Simulation summary

Within PBE, rhombohedral Cs3GdI6 in R-3 is found to have a calculated direct band gap of 1.65 eV. orthorhombic NaGa(CO3)(OH)2 in Imma was studied in HSE06, where its calculated direct band gap equals 6.57 eV. Within r2SCANh, TiSi2O6 in C2/c is found to have a calculated direct band gap of 5.73 eV and a density ρ of 2.65 g/cc. trigonal RbAlGe2O6 in P-31m was studied in HSE06, where its calculated direct band gap equals 6.40 eV. AlSbO4 in I41md was studied in r2SCAN+rVV10, where its calculated direct band gap equals 2.39 eV. Within HSEsol, orthorhombic AgAuS in Cmcm is found to have a calculated direct band gap of 1.40 eV and a density ρ of 8.70 g/cc. Experimentally, AgAuS (petrovskaite) has a density of 9.44 g/cm³ (X-ray density). trigonal aluminium metaphosphate (AlP3O9) in P-3c1 was studied in r2SCAN+rVV10, where its calculated direct band gap equals 6.54 eV. TlYSe2 in P63/mmc was studied in HSE06, where its calculated direct band gap equals 2.84 eV. tetragonal PbHgF4 in I4/mcm was studied in HSE06, where its calculated direct band gap equals 3.39 eV. Within HSE06, CuGaSe2 in P-4m2 is found to have a calculated direct band gap of 0.95 eV. Experimentally, CuGaSe2 (chalcopyrite, I-42d) has a band gap of 1.68 eV. Within r2SCAN+rVV10, triclinic Sr3Co2O5(OH)2·2H2O in P1 is found to have a calculated direct band gap of 0.64 eV. Within HSE06, monoclinic P2S2I4 in C2/m is found to have a calculated direct band gap of 2.22 eV. Within HSE06, wurtz-stannite AgCd2GaS4 is found to have a calculated direct band gap of 2.25 eV. Experimentally, it has an optical gap of 2.15 eV (orthorhombic, 300 K). tetragonal Tl2MgO4 in P4122 was studied in HSE06, where its calculated direct band gap equals 1.17 eV and its density ρ equals 8.74 g/cc. monoclinic La2GaMoO6 in P21/c was studied in r2SCAN, where its calculated direct band gap equals 1.69 eV. BaO in P4/nmm was studied in HSE06, where its calculated direct band gap equals 3.29 eV. In the lab, BaO (NaCl type, Fm-3m) shows a smallest direct gap of 3.98 eV (single crystal, 2 K, direct gap at X point).